Computed values

Compound; Symmetry; Method; V/N [Å³/atom]
Ru2Co2NiRh; Pmm2; PBEsol; 12.0
Rh3Ni; Pmmm; PET-OMat-S (machine-learned potential); 13.3
PdAuAgSn2; P3m1; PBEsol; 20.1
Ta4WMo5; P4/mmm; MACE-MPA-0 (machine-learned potential); 16.7